DFT results

Compound, Symmetry, Case, Method, Remark, Formation energy [eV]
IrTaZn2, #119, "point defect Ir(Zn)^{0} (site 2 of 2), 32-atom supercell, referenced to the pure elements", HSE06, doubtful: it includes the strain energy of another functional's geometry, -0.6